First-principles data

- Ti2TaBi (P4/mmm, #123): TPSS D(E) averaged from about 0.2 eV below to about 0.2 eV above EF 0.777 states/eV per atom, Fermi-surface average of vF 3.326 10⁵ m/s
- Sr2PtPd3 (R-3m), -0.8% biaxial strain in the (10-10) plane: DFT-HSE06 D(E) averaged from about 0.2 eV below to about 0.2 eV above EF 0.301 states/eV per atom, E_strained − E_unstrained 1.323 meV/atom, mean in-plane stress (negative in compression) -1.276 GPa
- SrTi2Ir3 (P4/mmm, #123): vdW-DF D(E) averaged from about 0.2 eV below to about 0.2 eV above EF 0.598 states/eV per atom
- Cu2HgSnSe3Te (Cm), -1.5% biaxial strain in the (010) plane: MS-PBEl D(E) averaged from about 0.2 eV below to about 0.2 eV above EF 0.081 states/eV per atom
- WO2 (Fm-3m, #225), at 5 GPa: mBEEF D(E) averaged from about 0.2 eV below to about 0.2 eV above EF 1.492 states/eV per atom, Fermi-surface average of vF 1.997 10⁵ m/s
- VAu3Cu2 (P4/mmm, #123): DFT-r2SCAN (remark: not the ground state; doubtful) D(E) averaged from about 0.2 eV below to about 0.2 eV above EF 0.620 states/eV per atom, unscreened plasma energy averaged over polarisation directions 5.568 eV, ωp (basal plane) 6.096 eV, Drude plasma energy ħω_p along the c axis 4.324 eV, direction-averaged ρλ 9.360 10⁻¹⁶ Ω m², in-plane ρ0 × λ (⊥ c) 7.853 10⁻¹⁶ Ω m²
- Ba2IrO4 (I4/mmm, #139), -0.5% (110) biaxial strain: DFT-PBEsol D(E) averaged from about 0.2 eV below to about 0.2 eV above EF 0.509 states/eV per atom, E_strained − E_unstrained 0.504 meV/atom, mean in-plane stress (negative in compression) -1.121 GPa
- Lu2PtO2 (I4/mmm, #139): DFT-PBEsol (remark: doubtful) D(E) averaged from about 0.2 eV below to about 0.2 eV above EF 0.026 states/eV per atom
- Hf2RuCu (Fm-3m, #225): WC+SOC D(E) averaged from about 0.2 eV below to about 0.2 eV above EF 0.737 states/eV per atom, Fermi-surface average of vF 3.543 10⁵ m/s
- TiV2Si6 (C222, #21): DFT-HSE06 D(E) averaged from about 0.2 eV below to about 0.2 eV above EF 0.240 states/eV per atom
- SnGe5C2 (R3m): DFT-r2SCAN D(E) averaged from about 0.2 eV below to about 0.2 eV above EF 0.058 states/eV per atom
- LaIrRh (Imma): MS-B86bl D(E) averaged from about 0.2 eV below to about 0.2 eV above EF 0.551 states/eV per atom